First-principles data

With r2SCAN, we obtain for Sr3CaRu2O9 (P21/c, monoclinic) a shear modulus of 66.8 GPa, a Young's modulus of elasticity of 173 GPa, a Poisson's ratio of 0.29, a crystallographic density D_x of 5.48 g/cm³, a bulk modulus B of 138 GPa and a universal anisotropy index A^U of 0.20. With r2SCAN, we obtain for CrTi4N5 (I4/mmm, tetragonal) a shear modulus of 197 GPa, a Young's modulus of elasticity of 481 GPa, a Poisson's ratio of 0.22, a crystallographic density D_x of 5.55 g/cm³, a bulk modulus B of 287 GPa and a universal anisotropy index A^U of 0.13. Calculations on YMg3Ni8 (R3m) with r2SCAN yield a shear modulus of 62.5 GPa, a Young's modulus of elasticity of 162 GPa, a Poisson's ratio of 0.30, a crystallographic density D_x of 6.52 g/cm³, a bulk modulus B of 135 GPa and a universal anisotropy index A^U of 0.16. With r2SCAN, we obtain for Ba2Zn4AlGe3 (P-4m2, tetragonal) a shear modulus of 34.5 GPa, a Young's modulus of elasticity of 86.9 GPa, a Poisson's ratio of 0.26, a crystallographic density D_x of 6.00 g/cm³, a bulk modulus B of 59.7 GPa and a universal anisotropy index A^U of 0.11. With r2SCAN, we obtain for SrYAl6 (Pmm2) a shear modulus of 36.1 GPa, a Young's modulus of elasticity of 90.2 GPa, a Poisson's ratio of 0.25, a crystallographic density D_x of 3.28 g/cm³, a bulk modulus B of 59.4 GPa and a universal anisotropy index A^U of 0.78. With r2SCAN, we obtain for Ti2B3 (Cmcm) a shear modulus of 236 GPa, a Young's modulus of elasticity of 534 GPa, a Poisson's ratio of 0.13, a crystallographic density D_x of 4.56 g/cm³, a bulk modulus B of 239 GPa and a universal anisotropy index A^U of 0.12. With r2SCAN, we obtain for Ti6NiSb2 (P-62m) a shear modulus of 66.0 GPa, a Young's modulus of elasticity of 168 GPa, a Poisson's ratio of 0.27, a crystallographic density D_x of 6.23 g/cm³, a bulk modulus B of 119 GPa and a universal anisotropy index A^U of 0.34. With r2SCAN, we obtain for LaRuPdSi2 (I-4m2, tetragonal) a shear modulus of 80.0 GPa, a Young's modulus of elasticity of 199 GPa, a Poisson's ratio of 0.24, a crystallographic density D_x of 7.48 g/cm³, a bulk modulus B of 125 GPa and a universal anisotropy index A^U of 0.62. With r2SCAN+rVV10, we obtain for SrSc2Te4 (Cmcm, orthorhombic) a shear modulus of 24.7 GPa, a Young's modulus of elasticity of 63.4 GPa, a Poisson's ratio of 0.29, a crystallographic density D_x of 5.32 g/cm³, a bulk modulus B of 49.3 GPa and a universal anisotropy index A^U of 0.51. Calculations on ScCu2AgGa2 (P-3m1, trigonal) with r2SCAN yield a shear modulus of 46.0 GPa, a Young's modulus of elasticity of 120 GPa, a Poisson's ratio of 0.31, a crystallographic density D_x of 7.49 g/cm³, a bulk modulus B of 103 GPa and a universal anisotropy index A^U of 0.43. With r2SCAN, we obtain for TiZn7 (Fm-3m) a shear modulus of 34.2 GPa, a Young's modulus of elasticity of 91.9 GPa, a Poisson's ratio of 0.34, a crystallographic density D_x of 7.17 g/cm³, a bulk modulus B of 96.9 GPa and a universal anisotropy index A^U of 1.2. Calculations on Ba2CuO2Se (P4/mmm) with r2SCAN yield a shear modulus of 39.9 GPa, a Young's modulus of elasticity of 100 GPa, a Poisson's ratio of 0.26, a crystallographic density D_x of 6.18 g/cm³, a bulk modulus B of 67.3 GPa and a universal anisotropy index A^U of 0.33.